GaCr8Te16 (P3m1) / r2SCAN+rVV10 / volume: 25.7 Å³ per atom
SrPdCu (Imma) / r2SCAN+rVV10 / rigidity modulus: 30 GPa / modulus of elasticity: 80 GPa
SrHf2N3 (C2/m) / r²SCAN / net magnetization: 0.00 μB/atom
Bi2B3Br3(102) slab (P1) / r2SCAN+rVV10 (remark: perhaps lowered by a distortion) / surface energy: 0.19 J/m2
SrPb2S3 (Immm) / HSE06 with spin-orbit coupling / difference between the direct and fundamental band gaps (HSE06+SOC): 0.00 eV / HSE06 band gap reduction due to spin-orbit coupling: 0.62 eV
V4Au2C2N (P-3m1) / r²SCAN / rigidity modulus: 96 GPa / modulus of elasticity: 250 GPa
NaSnP (R3m) / r2SCAN+rVV10 / formation energy: -0.37 eV/atom
Ti4N5 (I4/m), (130) surface / PBEsol / workfunction: 3.91 eV
Bi8As8O23 (P1) / r2SCAN+rVV10 / formation energy: -1.35 eV/atom
Pb2WMoO8 (I-4) / r2SCAN+rVV10 / bulk modulus B: 80 GPa
Ti(CO3)2 (P21/c) / r²SCAN / bulk modulus B: 29 GPa
ThGeO (Pmmm) / r²SCAN / volume: 18.6 Å³ per atom